Calculated properties

According to r²SCAN+rVV10, the reaction Mo(CO)2(NO)* + H2 → Mo(CO)(NO)(H2)* + CO on β-Si3N4(0001) with 6.0 OH and 6.0 NH per nm², carrying the product of O-H* + Mo(MeCp)(CO)2(NO) → O-Mo(CO)2(NO)* + MeCpH (1.50 nm² periodic slab model) (remark: the precursor's own reaction is doubtful; the saddle may be that of another motion; the slab has a lower form) has a Mo-H distance at the transition state (a bond that the reaction forms) of 1.79 Å, a Mo-C distance at the transition state (a bond that the reaction breaks) of 3.96 Å, a lower bound on the transition state's imaginary frequency of 29 cm-1 and a zero-point correction to the transition-state energy (relative to the separated reactants) of 0.11 eV.
According to r²SCAN+rVV10, the reaction Mo(cht)(CO)2* + H2 → Mo(cht)(CO)2(H2) (which leaves the surface) on amorphous Ta2O5 with 4.7 OH per nm², carrying the product of Mo(cht)(CO)3 → Mo(cht)(CO)2* + CO (1.27 nm² cell) (remark: one patch of a glass that a learned potential made; the slab has a lower form) has a Mo-H distance at the transition state (a bond that the reaction forms) of 2.36 Å, a Mo-O distance at the transition state (a bond that the reaction breaks) of 2.82 Å, a lower bound on the transition state's imaginary frequency of 189 cm-1 and a zero-point correction to the transition-state energy (relative to the separated reactants) of 0.08 eV.
At the r²SCAN+rVV10 level, the reaction Mo(CO)2(NO)* + H2 → Mo(CO)(NO)(H2)* + CO on TiN(111), with a full layer of O in the places of the next N, and H on one O in three, carrying the product of O-H* + Mo(MeCp)(CO)2(NO) → O-Mo(CO)2(NO)* + MeCpH (0.93 nm² periodic slab model) shows a Mo-H distance at the transition state (a bond that the reaction forms) of 1.83 Å, a Mo-C distance at the transition state (a bond that the reaction breaks) of 2.77 Å, a lower bound on the transition state's imaginary frequency of 116 cm-1 and a zero-point correction to the transition-state energy (relative to the separated reactants) of 0.12 eV.